Simulation summary

Q: What does r2SCAN give for Pt3V4O13 (space group R3m)?
A: The largest atomic spin magnetic moment is 1.530 μB.

Task: estimate the PBEsol+D3(BJ)-ATM result for Sr2RuNbO6 (space group I4/m) (-0.75% biaxial strain in the (001) plane).
Answer: theoretical band gap Eg 0.00 eV

Q: What does MACE-MPA-0 (machine-learned potential) give for SrTaO3 (space group Pm-3m) (on the lattice of BaTaO3)?
A: The bulk modulus is 138 GPa.

Task: estimate the MACE-MPA-0 (machine-learned potential) result for MoCo2 (space group Fd-3m).
Answer: cell volume per atom 12.0 Å^3/atom

Q: What does MACE-MPA-0 (machine-learned potential) give for FePd (space group P63/mmc)?
A: The c44 is 53.16 GPa, the VRH Poisson's ratio is 0.331, the polycrystalline longitudinal sound velocity is 5.091 km s⁻¹, the transverse sound velocity vt of the polycrystalline aggregate is 2.559 km s⁻¹ and the θD from the mean sound velocity is 353.8 K.

Q: What does LDA give for rock-salt CdS (space group Fm-3m) (at 3 GPa) (remark: doubtful: it includes the strain energy of another functional's geometry)?
A: The ΔH relative to the wurtzite (B4) phase is -13.09 meV/atom.

Task: estimate the PBE+rVV10L result for Ti4Co7Ge6 (space group Im-3m) (on the lattice of Zr4Co7Ge6).
Answer: theoretical band gap Eg 0.00 eV

Task: estimate the PBE result for RbBiO3 (space group Pm-3m) (-2.4% uniaxial strain along [110]).
Answer: theoretical band gap Eg 0.00 eV